Q: What does B3LYP-D4/C-PCM with 12 explicit outer waters give for [Y(HO2)(OH)(H2O)5]⁺ dissolved in water (dodecahedral, singlet, ligand bound by 1 O and 1 OH, protonated at coordinated O; ligand, in any protonation state: peroxide)?
A: The mean bond length from Y to the ligand's O is 2.295 Å, the mean bond length from Y to the ligand's OH is 2.462 Å, the mean bond length from Y to hydroxide is 2.266 Å, the mean bond length from Y to water is 2.424 Å, the number of hydrogen bonds donated to the outer waters is 10 and the number of hydrogen bonds accepted from the outer waters is 6.